{"compound": "V2ZrHfC3N", "space_group": "P2/m", "method": "r2SCAN+SOC", "remark": "doubtful: it includes the strain energy of another functional's geometry", "ΔE_mix vs. R-3m Hf2V2C3N and R-3m Zr2V2C3N [meV per atom]": 1.304}